Crystal	Symmetry	Case	Theory	Remark	Result
CuFeSe₂	No. 111	Pt at the Cu position (6-fold site), 1-in-8 replacement	hybrid DFT (HSE06)	-	theoretical electronic gap between occupied and empty levels 0.000 eV
VOF2	Pnn2	-	M08-HX	-	theoretical electronic gap between occupied and empty levels 8.299 eV; max. atomic spin moment ms 1.070 μ_B
Sn₃Ge₃Se₂Te₄	No. 1	Al at the Ge position (site 3 of 3), 1-in-6 replacement	rVV10	-	theoretical electronic gap between occupied and empty levels 0.000 eV
ordered Ge₀.₉Si₀.₁	No. 8	Ga at the Ge position (site 4 of 9), 1-in-45 replacement	DFT (PBEsol)	-	theoretical electronic gap between occupied and empty levels 0.000 eV
Cs₂Tl₃Br₅	No. 12	S at the Br position (next to 2 Tl), 1-in-15 replacement	DD-r2SCANH	-	theoretical electronic gap between occupied and empty levels 2.669 eV; total spin magnetic moment of the cell 1 μ_B; max. atomic spin moment ms 0.362 μ_B
PbSnS₂	No. 12	neutral Pb antisite on the S site (site 4 of 4), 48 atoms per supercell	SCAN	doubtful: the cells may differ in a second way, such as a distortion that only some of them made, so their differences needn't come from the stated change	theoretical electronic gap between occupied and empty levels 0.000 eV
In₄Ga₃P₃Sb₄	No. 1	Al at the In position (site 2 of 4), 1-in-8 replacement	vdW-DF2	doubtful: the k-points may have missed a band edge, or a crossing of bands	theoretical electronic gap between occupied and empty levels 0.107 eV
CdSnSCl₂	No. 63	O at the Cl position, 1-in-12 replacement	r2SCAN0	-	theoretical electronic gap between occupied and empty levels 2.287 eV; total spin magnetic moment of the cell 1 μ_B; max. atomic spin moment ms 0.334 μ_B